Simulation summary

Compound, System, Functional, Remark, Result
a-SiO2 with OH:Si = 1:6 (Si36O75H6 cell), "reaction Si-O + NH3 → Si-NH2 + H-O of one molecule with one Si-O bond, one bond selected for low E_product, r = 1.62 Å, θ(Si–O–Si) = 152°, nearest neighbors of attacked Si: 4 O, of leaving O: 2 Si", PBE0-D3(BJ) on r2SCAN+rVV10 geometries, the same calculation in r2SCAN+rVV10 missed its lab check on reaction energies; the glass is a bond-switching model, reaction energy relative to the gas-phase molecule and the pristine glass (negative = exothermic) -0.43 eV
the reaction Ta(NH3)Br2* → Ta(NH2)Br2* + H* on N-terminated ε-TaN(10-11), -, r2SCAN+rVV10//rev-vdW-DF2, this method puts whole depositions too far uphill, reaction energy at infinite separation of the adsorbed species -1.41 eV
germanium (100) surface in the 2×1 reconstruction with one hydrogen atom at each end of every dimer, "etch step (*Ge)GeF3 + HF(g) + HF(g) → *GeH + GeF4(g) + HF(g) (HF breaking the last Ge-Ge back bond, with a second HF as the proton's relay; once the site has reacted with 2 HF), A_cell = 1.28 nm²", rev-vdW-DF2//r2SCAN+rVV10, not checked against measurements; may include the relief of strain in an etched pit; other bonds change too, reaction energy from separated reactants to separated products 1.48 eV
dissociation of adsorbed SiH3N(CH3)2 into adsorbed N(CH3)2 and SiH3 on the Si-terminated CoSi2(111) surface, -, r2SCAN+rVV10//rev-vdW-DF2, not checked against measurements, reaction energy at infinite separation of the adsorbed species -0.73 eV
bare β-Si3N4(0001), "reaction ZnEt2 → ZnEt* + Et* (dissociative adsorption), A_cell = 1.50 nm²", rev-vdW-DF2//r2SCAN+rVV10, not checked against measurements, "E(product) − E(separated reactants) -3.82 eV; reaction energy (from the separated reactants to the product, at the best site found) -3.89 eV"
pristine Pt(111), "reaction Ru(chd)(CO)3 → C9H7O3Ru* + H* (by C-H scission; Ru(chd)(CO)3 = tricarbonyl(1,3-cyclohexadiene)ruthenium), in-plane cell area 1.07 nm²", r2SCAN+rVV10, not checked against measurements; its electronic state is in doubt; other bonds change too, "ΔE_rxn (separated reactants → adsorbed products, surface annealed) -3.61 eV"
dissociation of adsorbed RhO(acac) into adsorbed RhO and adsorbed acetylacetonate on the (211) surface of Rh, acac: acetylacetonate, rev-vdW-DF2, this method puts whole depositions too far uphill, reaction energy at infinite separation of the adsorbed species -0.18 eV
hydrogenated amorphous silicon carbonitride (SiCN:H) with 39% H (modelled as Si36N22C28H54), "reaction Si-N + NH3 → Si-NH2 + H-N of one molecule with one Si-N bond, at one 1.77 Å bond picked for a low transition state, with the attacked Si bonded to 3 N and 1 C, and the leaving N to 3 Si at angles of 118° and 122° to the bond", r2SCAN+rVV10, this method missed its lab check on reaction energies; the glass is a bond-switching model, reaction energy relative to the gas-phase molecule and the pristine glass (negative = exothermic) -0.50 eV
"SiOCH model surface of methylated a-SiO2 (2.8 Si-CH3/nm², 1.4 OH/nm²)", "reaction [C5H15N2Si]* + Ru(tmm)(CO)3 → [C5H15N2Si]Ru(tmm)(CO)2* + CO (Ru(tmm)(CO)3 = tricarbonyl(trimethylenemethane)ruthenium) at a full inhibitor layer of tris(dimethylamino)(methyl)silane (bound by SiMe(NMe2)3 + H* → SiC5H15N2* + C2H7N; 0.7 per nm²), in-plane cell area 1.45 nm²", r2SCAN+rVV10, not checked against measurements; one patch of a glass that a learned potential made; the slab may have a lower form, energy change of reaction from isolated reactants to adsorbed products 0.55 eV; reaction energy from the separated reactants to the separated products 0.77 eV
elementary step SiH3SiH2SiH2* → SiH3SiH2* + SiH2* on Si-terminated PtSi(011) (b < a < c setting), -, rev-vdW-DF2, not checked against measurements, reaction energy at infinite separation of the adsorbed species -0.48 eV
the reaction Ru(CH3NC(CH2)NCH3)(Me-amd)* → Ru(Me-amd)* + CH3NC(CH2)NCH3* on Ru(10-11), "Me-amd: N,N'-dimethylacetamidinate", optB88-vdW//rev-vdW-DF2, this method puts whole depositions too far uphill, reaction energy at infinite separation of the adsorbed species 0.34 eV
a-Ta2O5 with an OH site density of 4.7 sites/nm², "reaction Ru(EtCp)2 → Ru(EtCp)* + EtCp* (Ru(EtCp)2 = bis(ethylcyclopentadienyl)ruthenium), in-plane cell area 1.27 nm²", rev-vdW-DF2//r2SCAN+rVV10, not checked against measurements; one patch of a glass that a learned potential made; the slab has a lower form, energy change of reaction from isolated reactants to adsorbed products 1.36 eV
the reaction AlH(CH3)Cl* → AlHCl* + CH3* on Al/Co-terminated CoAl(110), -, optB88-vdW//rev-vdW-DF2, this method puts whole depositions too far uphill, reaction energy at infinite separation of the adsorbed species -0.12 eV
CH3CCHC(CH2)O(ads) → CH3CCHCCH2(ads) + O(ads) on NiSi(111) with mixed Ni/Si termination, -, RPBE//rev-vdW-DF2, not checked against measurements, reaction energy at infinite separation of the adsorbed species -1.36 eV
*C2H5 → *C2H4 + *H on theta-CuAl2(001) (Al-terminated), -, r2SCAN+rVV10//rev-vdW-DF2, not checked against measurements, reaction energy at infinite separation of the adsorbed species 0.10 eV
splitting of surface-bound NO into adsorbed nitrogen and oxygen atoms on Si-terminated NiSi2(111), -, rev-vdW-DF2, not checked against measurements; the surface itself rearranges, reaction energy at infinite separation of the adsorbed species -1.26 eV